According to r²SCAN, La2RhGe3 (P6/mmm) has a lanthanum 5d density of states at the Fermi energy per eV per lanthanum atom of 0.59, a lanthanum 4f density of states at the Fermi energy per eV per lanthanum atom of 0.088, a rhodium 4d density of states at the Fermi energy per eV per rhodium atom of 0.51, a germanium 4s density of states at the Fermi energy per eV per germanium atom of 0.006 and a germanium 4p density of states at the Fermi energy per eV per germanium atom of 0.30.